| Compound | Symmetry | Case | Functional | Remark | Result |
|---|---|---|---|---|---|
| La-Y-Au compound La$_3$Y$_2$Au$_3$ | - | slab cut parallel to the (001) plane, film thickness ~11 Å, plane indexed on the ordered lattice | DFT-LDA | - | theoretical band gap 0.00 eV |
| SrMnPdAs$_2$ (strontium manganese palladium arsenide) | I-4m2, No. 119 | (100) facet, 6.2 Å thick film | HSEsol | - | maximum local spin moment 3.987 μ_B |
| CdBiS$_2$Cl(010) surface | C2/m, No. 12 | 7.9 Å thick film | r²SCAN+D3(BJ) | - | theoretical band gap 2.39 eV |
| Sn3GeS4Se4 | Pm | sheet, 1 layer | PET-OMat-S+D3(BJ) (machine-learned potential) | - | cleaving energy 0.33 J/m2 |
| GaAlN2 | Pca21 | (100) surface, 13.6 Å film | DFT-LDA | - | valence band maximum below the vacuum level 5.94 eV |
| Co-Ni compound Co$_8$Ni | I4/mmm, No. 139 | neutral Ni-on-Co antisite (next to 11 Co and 1 Ni), calculated in a cell of 27 atoms | BEEF-vdW | - | near-Fermi-level density of states (DOS, window half-width ≈ 0.4 eV) 1.132 states/eV per atom; spin polarisation of the electronic states near the Fermi level -73.58 %; total magnetization of the cell 40.44 μ_B; maximum local spin moment 1.691 μ_B |
| Ba-Mg-Ag-Ga compound BaMg$_2$AgGa | I4mm, No. 107 | (100) facet, 7.0 Å thick film | vdW-DF2 | doubtful: it includes the strain energy of another functional's geometry | γ$_{surf}$ 0.64 J/m2 |
| CaTa2O6 | C2/m | - | GGA-PBEsol | without LO-TO splitting | top zone-centre optical mode 846 cm⁻¹ |
| CaPS$_3$ | C2/m, No. 12 | nanosheet, 2L | DFT-LDA | - | valence band maximum below the vacuum level 6.94 eV |
| Co$_2$AuS$_4$ (cobalt gold sulfide) | I4$_1$/amd, No. 141 | substitutional Cu impurity at the Au site, substituted fraction x = 1/4 | PBEsol+DMFT | - | largest screened d-shell local moment in the paramagnetic phase 0.070 μ_B; highest instantaneous on-site magnetic moment of the d electrons 1.320 μ_B |
| Rh3In4 | R-3m | (0001) surface, 21.7 Å film | vdW-DF-cx | doubtful: it includes the strain energy of another functional's geometry | γ$_{surf}$ 1.20 J/m2 |
| CsAgTeS$_3$ | P2$_1$/c, No. 14 | - | PBEsol+D3(BJ) | doubtful: it includes the strain energy of another functional's geometry | enthalpy of formation -0.52 eV/atom |